Simulation summary

DD-r²SCAN run on wurtzite GaN (No. 186), Ge_{Ga}-N_{i}, in its lowest form at each charge (remark: not checked against measurements) finished: lowest principal value of the elastic dipole (positive if it expands the crystal) (charge +1, Fermi level at the valence band top) = 8.5 eV, middle principal value of the elastic dipole (positive if it expands the crystal) (charge +1, Fermi level at the valence band top) = 13.3 eV, highest principal value of the elastic dipole (positive if it expands the crystal) (charge +1, Fermi level at the valence band top) = 21.8 eV